The F_O defect in Ca3SiO in P6_3/mmc was studied in a hydrogen-like model (on r2SCAN's band mass) (remark: a hydrogen-like estimate), where its EC − ED for F (HSE06) equals 0.00 eV and its HSE06-calculated depth ΔE of the deepest defect level from the closer of Ec and Ev equals 0.00 eV.